Relaxed structures from a DFT study of H2O adsorbed on Ru(10-15) precovered with 1.2 chd per nm²

They can include metastable forms and reference structures, such as a clean host or a free molecule. Learned potentials proposed many of the starting structures, and made any amorphous part.

A slab (C12H18ORu100), relaxed in rev-vdW-DF2 with the first 50 atoms held:
131
Lattice="14.2115 0 0 -6.4626 11.9131 0 0 0 25" pbc="T T F"
Ru 7.378 0.919 6
Ru 6.086 3.301 6
Ru 4.793 5.684 6
Ru 3.501 8.067 6
Ru 2.208 10.449 6
Ru 0.273 0.148 6.134
Ru -1.02 2.53 6.134
Ru -2.312 4.913 6.134
Ru -3.605 7.296 6.134
Ru -4.897 9.678 6.134
Ru 4.793 1.058 6.803
Ru 3.501 3.441 6.803
Ru 2.208 5.824 6.803
Ru 0.916 8.206 6.803
Ru -0.377 10.589 6.803
Ru 11.899 0.287 6.937
Ru 10.607 2.67 6.937
Ru 9.314 5.053 6.937
Ru 8.022 7.435 6.937
Ru 6.729 9.818 6.937
Ru 2.208 1.198 7.607
Ru 0.916 3.581 7.607
Ru -0.377 5.963 7.607
Ru -1.669 8.346 7.607
Ru -2.962 10.729 7.607
Ru 9.314 0.427 7.741
Ru 8.022 2.81 7.741
Ru 6.729 5.192 7.741
Ru 5.437 7.575 7.741
Ru 4.144 9.957 7.741
Ru -0.377 1.338 8.411
Ru -1.669 3.72 8.411
Ru -2.962 6.103 8.411
Ru -4.254 8.485 8.411
Ru -5.547 10.868 8.411
Ru 6.729 0.567 8.544
Ru 5.437 2.949 8.544
Ru 4.144 5.332 8.544
Ru 2.852 7.714 8.544
Ru 1.559 10.097 8.544
Ru 11.25 1.477 9.214
Ru 9.957 3.86 9.214
Ru 8.665 6.242 9.214
Ru 7.372 8.625 9.214
Ru 6.08 11.008 9.214
Ru 4.144 0.706 9.348
Ru 2.852 3.089 9.348
Ru 1.559 5.471 9.348
Ru 0.267 7.854 9.348
Ru -1.026 10.237 9.348
Ru 8.668 1.622 10.007
Ru 7.38 4.005 10.004
Ru 6.087 6.388 10.015
Ru 4.793 8.764 10.015
Ru 3.501 11.153 10.007
Ru 1.57 0.85 10.127
Ru 0.274 3.235 10.128
Ru -1.014 5.612 10.126
Ru -2.309 7.998 10.112
Ru -3.596 10.383 10.119
Ru 6.083 1.759 10.795
Ru 4.787 4.141 10.798
Ru 3.487 6.517 10.807
Ru 2.203 8.905 10.794
Ru 0.912 11.29 10.796
Ru 13.173 0.987 10.923
Ru 9.3 8.128 10.946
Ru 8.003 10.51 10.944
Ru 11.876 3.364 10.957
Ru 10.595 5.745 10.953
Ru 0.9 6.654 11.646
Ru -0.401 9.037 11.649
Ru -1.692 11.416 11.65
Ru 10.581 1.116 11.711
Ru 3.476 1.884 11.654
Ru 9.296 3.498 11.709
Ru 2.181 4.271 11.654
Ru 8.002 5.883 11.715
Ru 6.704 8.262 11.728
Ru 5.406 10.656 11.714
Ru 0.894 2.01 12.335
Ru -0.428 4.419 12.331
Ru -1.665 6.797 12.315
Ru -2.985 9.185 12.321
Ru -4.268 11.534 12.325
Ru 7.969 1.237 12.472
Ru 6.677 3.627 12.472
Ru 5.372 6.007 12.477
Ru 4.085 8.379 12.477
Ru 2.801 10.769 12.471
Ru 10.027 7.011 13.139
Ru 8.719 9.344 13.09
Ru 7.396 11.694 13.115
Ru 5.484 1.435 13.233
Ru 12.603 2.167 13.155
Ru 4.213 3.799 13.234
Ru 11.278 4.618 13.171
Ru 1.603 8.612 13.233
Ru 0.316 10.966 13.236
Ru 2.912 6.208 13.284
H 8.454 4.211 14.375
H 1.17 2.257 14.51
H 0.689 5.922 14.543
H 1.436 4.577 14.664
O 1.499 5.519 14.946
H 5.67 10.949 15.098
C 6.411 11.753 15.082
C 12.398 1.208 15.168
C 10.446 4.381 15.209
C -3.422 6.86 15.216
C 9.377 7.067 15.21
C -0.901 2.299 15.252
C 8.938 4.535 15.32
C -2.9 5.504 15.275
H 7.442 6.109 15.277
C 7.801 11.477 15.26
H 11.332 1.356 15.373
H -2.734 7.684 15.418
C 0.586 2.047 15.451
H 9.039 8.076 15.495
H 8.061 10.443 15.53
H 10.839 3.429 15.572
H -1.86 5.378 15.592
H 1.992 0.414 15.709
H -1.277 3.235 15.671
C 8.459 5.954 15.671
C 0.926 0.62 15.9
H 8.571 3.825 16.081
H 0.991 2.772 16.181
H 8.386 6.044 16.773
H 0.779 0.554 16.997

A slab (C12H18ORu100), relaxed in rev-vdW-DF2 with the first 50 atoms held:
131
Lattice="14.2115 0 0 -6.4626 11.9131 0 0 0 25" pbc="T T F"
Ru 7.378 0.919 6
Ru 6.086 3.301 6
Ru 4.793 5.684 6
Ru 3.501 8.067 6
Ru 2.208 10.449 6
Ru 0.273 0.148 6.134
Ru -1.02 2.53 6.134
Ru -2.312 4.913 6.134
Ru -3.605 7.296 6.134
Ru -4.897 9.678 6.134
Ru 4.793 1.058 6.803
Ru 3.501 3.441 6.803
Ru 2.208 5.824 6.803
Ru 0.916 8.206 6.803
Ru -0.377 10.589 6.803
Ru 11.899 0.287 6.937
Ru 10.607 2.67 6.937
Ru 9.314 5.053 6.937
Ru 8.022 7.435 6.937
Ru 6.729 9.818 6.937
Ru 2.208 1.198 7.607
Ru 0.916 3.581 7.607
Ru -0.377 5.963 7.607
Ru -1.669 8.346 7.607
Ru -2.962 10.729 7.607
Ru 9.314 0.427 7.741
Ru 8.022 2.81 7.741
Ru 6.729 5.192 7.741
Ru 5.437 7.575 7.741
Ru 4.144 9.957 7.741
Ru -0.377 1.338 8.411
Ru -1.669 3.72 8.411
Ru -2.962 6.103 8.411
Ru -4.254 8.485 8.411
Ru -5.547 10.868 8.411
Ru 6.729 0.567 8.544
Ru 5.437 2.949 8.544
Ru 4.144 5.332 8.544
Ru 2.852 7.714 8.544
Ru 1.559 10.097 8.544
Ru 11.25 1.477 9.214
Ru 9.957 3.86 9.214
Ru 8.665 6.242 9.214
Ru 7.372 8.625 9.214
Ru 6.08 11.008 9.214
Ru 4.144 0.706 9.348
Ru 2.852 3.089 9.348
Ru 1.559 5.471 9.348
Ru 0.267 7.854 9.348
Ru -1.026 10.237 9.348
Ru 8.667 1.622 10.01
Ru 7.378 4.003 10.011
Ru 6.091 6.389 10.01
Ru 4.795 8.766 10.012
Ru 3.501 11.152 10.006
Ru 1.568 0.853 10.126
Ru 0.271 3.235 10.131
Ru -1.011 5.611 10.128
Ru -2.309 7.998 10.111
Ru -3.595 10.38 10.117
Ru 6.075 1.754 10.805
Ru 4.788 4.139 10.798
Ru 3.496 6.522 10.796
Ru 2.203 8.906 10.795
Ru 0.912 11.291 10.795
Ru 13.173 0.989 10.924
Ru 10.593 5.744 10.949
Ru 9.301 8.129 10.943
Ru 8.002 10.513 10.94
Ru 11.877 3.367 10.966
Ru 0.896 6.654 11.646
Ru -0.398 9.034 11.649
Ru -1.69 11.421 11.646
Ru 10.585 1.116 11.707
Ru 3.483 1.886 11.651
Ru 9.293 3.496 11.71
Ru 2.173 4.263 11.658
Ru 7.996 5.889 11.716
Ru 6.706 8.264 11.73
Ru 5.407 10.652 11.717
Ru 0.898 1.997 12.339
Ru -0.416 4.426 12.341
Ru -1.668 6.8 12.31
Ru -2.984 9.195 12.321
Ru -4.284 11.53 12.322
Ru 7.961 1.237 12.475
Ru 6.668 3.614 12.478
Ru 5.386 6.007 12.472
Ru 4.091 8.386 12.474
Ru 2.8 10.771 12.47
Ru 10.027 7.023 13.132
Ru 8.713 9.344 13.089
Ru 7.387 11.692 13.125
Ru 12.597 2.174 13.151
Ru 4.186 3.847 13.234
Ru 11.272 4.632 13.171
Ru 2.897 6.195 13.234
Ru 1.611 8.581 13.236
Ru 0.338 10.942 13.232
Ru 5.502 1.437 13.28
H 8.451 4.321 14.406
H 3.318 1.081 14.563
H 1.104 2.215 14.627
H -2.396 11.649 14.636
O 4.141 0.676 14.932
H 5.434 11.102 14.967
C 6.213 11.867 15.034
C 12.258 1.337 15.151
C 10.451 4.485 15.223
C -3.414 6.964 15.192
C 9.383 7.17 15.202
H 11.196 1.531 15.334
C -0.983 2.375 15.265
C 8.943 4.643 15.346
C -2.893 5.608 15.256
H 7.448 6.218 15.327
C 7.567 11.51 15.305
H -2.723 7.789 15.374
C 0.477 2.046 15.541
H -1.844 5.488 15.542
H 9.05 8.187 15.47
H -1.319 3.341 15.647
H 10.847 3.544 15.608
H 7.748 10.461 15.576
C 8.475 6.066 15.699
H 1.741 0.326 15.985
C 0.678 0.607 16.032
H 8.58 3.937 16.113
H 0.883 2.759 16.279
H 8.429 6.165 16.802
H 0.397 0.567 17.104

A slab (C12H18ORu100), relaxed in rev-vdW-DF2 with the first 50 atoms held:
131
Lattice="14.2115 0 0 -6.4626 11.9131 0 0 0 25" pbc="T T F"
Ru 7.378 0.919 6
Ru 6.086 3.301 6
Ru 4.793 5.684 6
Ru 3.501 8.067 6
Ru 2.208 10.449 6
Ru 0.273 0.148 6.134
Ru -1.02 2.53 6.134
Ru -2.312 4.913 6.134
Ru -3.605 7.296 6.134
Ru -4.897 9.678 6.134
Ru 4.793 1.058 6.803
Ru 3.501 3.441 6.803
Ru 2.208 5.824 6.803
Ru 0.916 8.206 6.803
Ru -0.377 10.589 6.803
Ru 11.899 0.287 6.937
Ru 10.607 2.67 6.937
Ru 9.314 5.053 6.937
Ru 8.022 7.435 6.937
Ru 6.729 9.818 6.937
Ru 2.208 1.198 7.607
Ru 0.916 3.581 7.607
Ru -0.377 5.963 7.607
Ru -1.669 8.346 7.607
Ru -2.962 10.729 7.607
Ru 9.314 0.427 7.741
Ru 8.022 2.81 7.741
Ru 6.729 5.192 7.741
Ru 5.437 7.575 7.741
Ru 4.144 9.957 7.741
Ru -0.377 1.338 8.411
Ru -1.669 3.72 8.411
Ru -2.962 6.103 8.411
Ru -4.254 8.485 8.411
Ru -5.547 10.868 8.411
Ru 6.729 0.567 8.544
Ru 5.437 2.949 8.544
Ru 4.144 5.332 8.544
Ru 2.852 7.714 8.544
Ru 1.559 10.097 8.544
Ru 11.25 1.477 9.214
Ru 9.957 3.86 9.214
Ru 8.665 6.242 9.214
Ru 7.372 8.625 9.214
Ru 6.08 11.008 9.214
Ru 4.144 0.706 9.348
Ru 2.852 3.089 9.348
Ru 1.559 5.471 9.348
Ru 0.267 7.854 9.348
Ru -1.026 10.237 9.348
Ru 8.671 1.617 10.015
Ru 7.377 4.004 10.014
Ru 6.084 6.387 10.004
Ru 4.794 8.769 10.006
Ru 3.505 11.154 10.008
Ru 1.568 0.854 10.111
Ru 0.28 3.234 10.12
Ru -1.013 5.617 10.128
Ru -2.313 8.002 10.127
Ru -3.596 10.374 10.126
Ru 6.072 1.754 10.806
Ru 4.79 4.14 10.796
Ru 3.498 6.523 10.795
Ru 2.203 8.906 10.798
Ru 0.91 11.289 10.795
Ru 13.178 0.981 10.947
Ru 11.878 3.363 10.943
Ru 10.586 5.75 10.925
Ru 8.008 10.51 10.948
Ru 9.293 8.13 10.961
Ru 3.485 1.889 11.648
Ru -1.688 11.423 11.646
Ru 10.59 1.115 11.728
Ru 9.277 3.5 11.717
Ru 2.182 4.267 11.65
Ru 7.998 5.887 11.711
Ru 0.896 6.653 11.652
Ru 6.712 8.263 11.708
Ru -0.407 9.027 11.656
Ru 5.409 10.648 11.716
Ru 0.893 2.031 12.326
Ru -0.391 4.385 12.325
Ru -1.692 6.775 12.333
Ru -3.004 9.199 12.339
Ru -4.266 11.559 12.304
Ru 7.959 1.236 12.477
Ru 6.669 3.612 12.478
Ru 5.388 6.002 12.47
Ru 4.09 8.387 12.473
Ru 2.8 10.776 12.471
Ru 12.599 2.197 13.088
Ru 11.279 4.552 13.117
Ru 7.429 11.767 13.141
Ru 4.185 3.845 13.234
Ru 2.899 6.198 13.233
Ru 10.021 6.939 13.152
Ru 1.614 8.588 13.236
Ru 8.69 9.384 13.17
Ru 0.331 10.938 13.231
Ru 5.504 1.442 13.285
H -1.374 7.132 14.373
H 5.871 8.883 14.367
H 3.307 1.141 14.599
H -2.441 11.683 14.565
O 4.116 0.683 14.935
C 10.39 4.657 15.126
H 9.666 3.841 15.201
C 11.792 4.414 15.246
C 9.894 6.018 15.191
C -3.422 7.129 15.209
C 7.852 9.133 15.203
H 4.803 10.776 15.197
C -6.084 11.619 15.237
C 6.712 11.789 15.194
C -1.924 6.912 15.34
C 6.34 9.243 15.307
C -5.525 10.278 15.286
H 8.836 6.154 15.437
H 1.032 0.546 15.482
H 12.8 0.873 15.474
H 12.088 3.394 15.533
H -0.476 5.313 15.57
H -3.796 8.068 15.621
H 8.27 8.191 15.563
H -4.485 10.177 15.608
C 5.811 10.652 15.628
C -1.535 5.505 15.808
H -1.494 7.673 16.015
H 5.994 8.536 16.081
H 5.695 10.748 16.726
H -1.625 5.47 16.913
